First-principles data

formula, space group, case, theory, remark, result
tetragonal YCu₄Al₈, I4/mmm, "+3% (001) biaxial strain, out-of-plane dimension fixed", PET-OMAD-S (machine-learned potential), -, E_strained − E_unstrained 17.79 meV/atom; average in-plane stress (tensile positive) 5.897 GPa
Mo₂SSe₃, -, "2D form, biaxially strained in plane by +2.25%", LDA, -, E_strained − E_unstrained 14.22 meV/atom; mean in-plane stress (σ_xx + σ_yy)/2 (negative in compression) 3.231 N/m
orthorhombic Zr₂TaNb₂N₅, Imm2, [100] axis strained uniaxially by +3%, GGA-PBE, doubtful, E_strained − E_unstrained 9.430 meV/atom
HfZrO4, P-4m2, +0.8% biaxial strain in the (001) plane, PET-MAD-S 1.6 (machine-learned potential), -, E_strained − E_unstrained 2.595 meV/atom; average in-plane stress (tensile positive) 4.586 GPa
trigonal CdZnTe₂, P3m1, [112̄0] axis strained uniaxially by -1%, MACE-MPA-0 (machine-learned potential), -, E_strained − E_unstrained 0.439 meV/atom; σ_uniaxial (tensile > 0) -0.425 GPa
monoclinic CoAsP, P2₁, -1.2% equibiaxial strain in (001), GGA-PBE, -, E_strained − E_unstrained 4.619 meV/atom
vacancy-ordered double perovskite Cs₂SnCl₆, Fm3̄m, +2% equibiaxial strain in (001), PET-OMAD-S+D3(BJ) (machine-learned potential), -, E_strained − E_unstrained 1.636 meV/atom; average in-plane stress (tensile positive) 0.433 GPa
mohite (Cu₂SnS₃), -, "+2% (001) biaxial strain, out-of-plane dimension fixed", GGA-PBEsol, -, E_strained − E_unstrained 8.071 meV/atom; average in-plane stress (tensile positive) 3.361 GPa
WS₂, -, "2D form, biaxially strained in plane by -1.5%", PET-OMAD-S (machine-learned potential), -, E_strained − E_unstrained 7.294 meV/atom; mean in-plane stress (σ_xx + σ_yy)/2 (negative in compression) -2.787 N/m
trigonal W₂MoO₉, P3̄m1, [0001] axis strained uniaxially by -1.6%, GGA-PBEsol, -, E_strained − E_unstrained 2.067 meV/atom; σ_uniaxial (tensile > 0) -2.886 GPa
Ba3ZrTi2O9, Cmm2, +0.8% biaxial strain in the (100) plane, GGA-PBEsol, -, E_strained − E_unstrained 1.354 meV/atom; average in-plane stress (tensile positive) 2.200 GPa
Ni2Al5, I4/mmm, +1.2% uniaxial strain along [110], LDA, doubtful, E_strained − E_unstrained 0.607 meV/atom
rhombohedral Co₃Cu₄, R3̄m, +1% equibiaxial strain in (0001), PET-OMat-S (machine-learned potential), -, E_strained − E_unstrained 2.367 meV/atom; average in-plane stress (tensile positive) 3.304 GPa
beta-pyrochlore CsOs₂O₆, -, [001] axis strained uniaxially by +1%, SevenNet-0 (machine-learned potential), -, E_strained − E_unstrained 0.623 meV/atom; σ_uniaxial (tensile > 0) 1.315 GPa
tetragonal HfTiNbN₃, I4mm, [110] axis strained uniaxially by +0.5%, SevenNet-l3i5 (machine-learned potential), -, E_strained − E_unstrained 0.338 meV/atom; σ_uniaxial (tensile > 0) 1.946 GPa
rhombohedral CdSn₃S₂Se₂, R3̄m, -0.5% equibiaxial strain in (0001), LDA, -, E_strained − E_unstrained 0.440 meV/atom; average in-plane stress (tensile positive) -0.412 GPa
hexagonal Tl₃Br₂I, P6̄m2, "uniaxially strained by +1% along [0001], zero transverse strain", GGA-PBEsol, -, E_strained − E_unstrained 0.129 meV/atom; σ_uniaxial (tensile > 0) 0.362 GPa
orthorhombic Ni₃Fe, Pmmn, +4.5% [100]/[001] shear strain, EAM (force field), -, E_strained − E_unstrained 5.141 meV/atom; tangential stress 3.486 GPa
hexagonal CdSe, -, [0001] axis strained uniaxially by +3%, PBEsol+D3(BJ), -, E_strained − E_unstrained 4.588 meV/atom; σ_uniaxial (tensile > 0) 1.867 GPa
orthorhombic H₂MnFeO₄, Pmc2₁, [010] axis strained uniaxially by -1%, PET-OMat-S (machine-learned potential), -, E_strained − E_unstrained 0.370 meV/atom; σ_uniaxial (tensile > 0) -1.297 GPa
trigonal GaAlAs₂, P3m1, -0.8% equibiaxial strain in (0001), PET-OMat-S (machine-learned potential), -, E_strained − E_unstrained 1.446 meV/atom; average in-plane stress (tensile positive) -1.239 GPa
HfPtS₄, -, "2D form, biaxially strained in plane by +1.5%", PET-MAD-S 1.6 (machine-learned potential), -, E_strained − E_unstrained 3.887 meV/atom; mean in-plane stress (σ_xx + σ_yy)/2 (negative in compression) 1.121 N/m
rhombohedral GaBP₂, R3m, -2% equibiaxial strain in (0001), GGA-PBE, -, E_strained − E_unstrained 9.815 meV/atom; average in-plane stress (tensile positive) -5.014 GPa
GeO2, Pccn, "+4.5% biaxial strain in the (001) plane, other dimensions held", rigid-ion Morse (force field), -, E_strained − E_unstrained 46.48 meV/atom; average in-plane stress (tensile positive) 9.207 GPa